Q: What does GW (G0W0@r2SCAN) give for orthorhombic ZnInGaO4 [Cmcm]?
A: The calculated energy gap is 3.17 eV.
In experiments on ZnInGaO4 (phase not stated), the band gap is 3.4 eV.

Q: What does DFT (r2SCAN) give for orthorhombic Y2Pd2Al [Immm]?
A: The reflectance at 450 nm is 38 %, the reflectance at 550 nm is 57 %, the reflectance at 633 nm is 65 % and the reflectance at 650 nm is 66 %.